Crystal & Symmetry & System & expt. & Functional & Remark & Result \\
\hline
Sc₃CsO₅ & Pnma & - & - & hybrid DFT (HSE06) & - & calculated band gap Eg 5.59 eV \\
NiTiF8 & C2 & - & - & r²SCAN+rVV10 & - & cell volume per atom 11.3 A^3/atom \\
SnHf₂ & C2/m & neutral Hf vacancy (V_Hf) & - & DFT (r2SCAN) & - & change in total cell magnetization due to one vacancy 0.00 Bohr magnetons \\
Mg4ON2 & R3m & - & - & hybrid DFT (HSE06) & - & calculated band gap Eg 2.19 eV \\
AgAlS2 & Pmc21 & - & - & r²SCAN+rVV10 & - & formation energy per atom -0.88 eV atom⁻¹ \\
Hf₁₀Ge₉TeO₄₀ & C2 & - & - & DFT (r2SCAN) & - & ρ_calc 8.44 g/cm3; energy relative to competing phases 40 meV atom⁻¹; cohesive energy of the solid 6.32 eV atom⁻¹ \\
NbP(101̄0) surface & P6₃/mmc & - & - & DFT (r2SCAN) & - & surface energy γ 1.72 J m-2 \\
LiF & P6₃/mmc & - & LiF (NaCl structure, Fm-3m): band gap 13.6 eV & hybrid DFT (HSE06) & - & calculated band gap Eg 11.51 eV \\
CaPd3 & P63/mmc & - & - & DFT (r2SCAN) & - & shear elastic modulus 27 GPa; E-modulus 75 GPa \\
GaBiO₃ & R3c & ion: Cu, by: interstitial, directions: 1 & - & a search for hops corrected in HSE06 (with a learned potential, which alone relaxed some or all structures) & here with no correction for the supercell's size & HSE06-calculated migration energy Em of Cu_i along the easiest route 0.87 eV \\
Zn₁₄BeMnGe₁₆As₂₄P₈ & P1 & - & - & DFT (r2SCAN) & - & B0 73 GPa \\
SnMgF₆(101̄0) surface & P3̄1c & against: Si & - & band alignment (HSE06, as a correction to r²SCAN+rVV10) & about 1.3 eV more on a face of like energy & HSE06 hole barrier Φh from Si at the lowest-energy surface 6.17 eV \\
HgNa₆Te₃ & I4/mmm & - & - & r²SCAN+rVV10 & - & formation energy per atom -0.97 eV atom⁻¹ \\
Nb₄ZnCd₃O₁₄(110) surface & C2 & - & - & DFT (PBEsol) & may be polar & surface energy γ 1.04 J m-2 \\
Mo₆GaLi₁₁O₂₄ & P1 & - & - & hybrid DFT (HSE06) & - & calculated band gap Eg 3.55 eV \\
Hf₈O₁₅ & P1 & - & - & DFT (r2SCAN) & - & high-frequency dielectric constant ε∞ (r2SCAN) 5.39 \\